Calculated properties

Task: estimate the r²SCAN result for Au2Al3Si5 (P3).
Answer: formation energy per atom -0.1 eV per atom

Task: estimate the r2SCAN+rVV10 result for PtSc2S4 (P-1).
Answer: formation energy per atom -1.6 eV per atom

Task: estimate the r²SCAN result for Ag2GaBO4 (P21/c).
Answer: formation energy per atom -1.5 eV per atom

Q: What does r2SCAN+rVV10 give for the silver bismuth ruthenium oxide AgBiRuO4 (P1, no. 1)?
A: The formation energy per atom is -1.0 eV per atom.

Q: What does r²SCAN give for the ruthenium silicide RuSi3 (P1, no. 1)?
A: The formation energy per atom is -0.3 eV per atom.

Q: What does r2SCAN+rVV10 give for the tin sulfide SnS3 (R-3m, no. 166)?
A: The formation energy per atom is -0.3 eV per atom.

Q: What does r2SCAN+U give for NiFe2SiO6 (C2/m, no. 12)?
A: The formation energy per atom is -2.0 eV per atom.

Q: What does r2SCAN+rVV10 give for delafossite LaCuO2 (R-3m, no. 166)?
A: The formation energy per atom is -2.5 eV per atom.

Q: What does r²SCAN give for the sodium cadmium arsenide NaCdAs (P63mc, no. 186)?
A: The formation energy per atom is -0.5 eV per atom.

Q: What does r²SCAN give for the hafnium silicide HfSi3 (I4/mmm, no. 139)?
A: The formation energy per atom is -0.2 eV per atom.

Q: What does r²SCAN give for Al2IrO5 (C2/c)?
A: The formation energy per atom is -2.3 eV per atom.

Task: estimate the r2SCAN+U result for CuSiO3 (copper metasilicate) (C2/c, no. 15).
Answer: formation energy per atom -2.1 eV per atom

Q: What does r²SCAN give for Ca2MoCu intermetallic (Pmc21, no. 26)?
A: The formation energy per atom is 0.0 eV per atom.

Task: estimate the r²SCAN result for the zirconium ruthenium oxide ZrRu2O5 (Pmn21, no. 31).
Answer: formation energy per atom -1.9 eV per atom

Q: What does r²SCAN give for the vanadium palladium arsenide VPdAs (P-62m, no. 189)?
A: The formation energy per atom is -0.5 eV per atom.

Q: What does r²SCAN give for CaHf5Pd intermetallic (Cmcm, no. 63)?
A: The formation energy per atom is -0.2 eV per atom.

Q: What does r2SCAN+rVV10 give for AlBSF4 (C2) (no spin)?
A: The formation energy per atom is -2.8 eV per atom.

Task: estimate the r²SCAN result for Pt2CuIn intermetallic (I4/mmm, no. 139).
Answer: formation energy per atom -0.4 eV per atom

Q: What does r²SCAN give for the barium niobium cobalt arsenide BaNb2Co2As4 (Pmna, no. 53)?
A: The formation energy per atom is -0.6 eV per atom.

Q: What does r2SCAN+U give for the nickel chromium zirconium oxide NiCr2ZrO6 (Pna21, no. 33)?
A: The formation energy per atom is -2.5 eV per atom.

Task: estimate the r²SCAN result for SiP2O7 (silicon pyrophosphate) (C2/c, no. 15).
Answer: formation energy per atom -2.5 eV per atom

Q: What does r2SCAN+rVV10 give for MnFeSe2I (R3m, no. 160)?
A: The formation energy per atom is -0.6 eV per atom.

Q: What does r2SCAN+rVV10 give for the bismuth tungsten oxide Bi2WO7 (Pc, no. 7)?
A: The formation energy per atom is -1.6 eV per atom.

Task: estimate the r2SCAN+rVV10 result for Sc2Si2N4Se (P21/c, no. 14).
Answer: formation energy per atom -1.5 eV per atom